First-principles data

Formula & Symmetry & Functional & Result \\
\hline
Co$_8$MnLa$_3$ & #160 & r²SCAN & mean Bader charge (La) 1.10 e; mean Bader charge (Mn) 0.42 e; mean Bader charge (Co) -0.46 e \\
Cd$_2$Sr$_2$NaSb$_3$ & #62 & r²SCAN+rVV10 & mean Bader charge (Na) 0.84 e; mean Bader charge (Sr) 1.40 e; mean Bader charge (Cd) 0.12 e; mean Bader charge (Sb) -1.30 e \\
KCuMnS3 & P21/m & r²SCAN & mean Bader charge (K) 0.83 e; mean Bader charge (Cu) 0.50 e; mean Bader charge (Mn) 1.35 e; mean Bader charge (S) -0.89 e \\
AgKRbI$_3$ & #11 & r²SCAN+rVV10 & mean Bader charge (Rb) 0.83 e; mean Bader charge (K) 0.82 e; mean Bader charge (Ag) 0.30 e; mean Bader charge (I) -0.65 e \\
V2MnPd6 & C2/m & r²SCAN & mean Bader charge (V) 1.17 e; mean Bader charge (Mn) 0.69 e; mean Bader charge (Pd) -0.51 e \\
Cs2SrCaCl6 & Fm-3m & r²SCAN+rVV10 & mean Bader charge (Cs) 0.89 e; mean Bader charge (Sr) 1.61 e; mean Bader charge (Ca) 1.59 e; mean Bader charge (Cl) -0.83 e \\
iron digermanide & #12 & r²SCAN & mean Bader charge (Fe) 0.01 e; mean Bader charge (Ge) 0.00 e \\
Ca2Pd(PO4)2 & C2/m & r²SCAN & mean Bader charge (Ca) 1.68 e; mean Bader charge (Pd) 0.99 e; mean Bader charge (P) 3.86 e; mean Bader charge (O) -1.51 e \\
AgKRb$_2$F$_6$ & #87 & r²SCAN & mean Bader charge (Rb) 0.92 e; mean Bader charge (K) 0.89 e; mean Bader charge (Ag) 1.57 e; mean Bader charge (F) -0.72 e \\
Sn$_4$Pd$_2$Ni & #166 & r²SCAN & mean Bader charge (Ni) -0.32 e; mean Bader charge (Pd) -0.75 e; mean Bader charge (Sn) 0.45 e \\
VIn$_2$NaCl$_6$ & #58 & r²SCAN+U+rVV10 & mean Bader charge (Na) 0.88 e; mean Bader charge (In) 0.84 e; mean Bader charge (V) 1.79 e; mean Bader charge (Cl) -0.72 e \\
CmHP$_4$O$_{12}$ & #2 & r²SCAN & mean Bader charge (Cm) 2.34 e; mean Bader charge (H) 0.68 e; mean Bader charge (P) 3.89 e; mean Bader charge (O) -1.55 e \\